Simulation summary

Formula; Symmetry; Functional; Remark; Result
CsRbAuBi; Ama2; DFT-PBEsol; doubtful; reciprocal of the direction-averaged inverse hole effective mass 1.381 m₀
AgBiBr6Fr2; Fm-3m, #225; DFT-PBEsol; -; "reciprocal of the direction-averaged inverse hole effective mass 0.351 m₀; G_VRH 9.83 GPa; Young's modulus (Voigt–Reuss–Hill average) 26.29 GPa; C11 45.14 GPa; C12 17.76 GPa; C44 7.86 GPa"
ordered KC2N2I0.5Br0.5; C2/m, #12; DFT-r2SCAN; doubtful; reciprocal of the direction-averaged inverse hole effective mass 1.887 m₀
ordered Mg0.75Hg0.25O; P3m1, #156; WC; doubtful: the gap is so narrow that the bands may be inverted; reciprocal of the direction-averaged inverse hole effective mass 0.645 m₀
Ba3Ga2O6; I4/mmm, #139; DFT-r2SCAN; -; reciprocal of the direction-averaged inverse hole effective mass 1.203 m₀
BrLaO2Pb; I4mm, #107; mTASK; -; reciprocal of the direction-averaged inverse hole effective mass 2.357 m₀
La2SSeTe; P2/m, #10; DFT (LDA); doubtful; reciprocal of the direction-averaged inverse hole effective mass 0.653 m₀
YSeF (yttrium selenide fluoride); P4/nmm, #129; rev-vdW-DF2; -; reciprocal of the direction-averaged inverse hole effective mass 0.429 m₀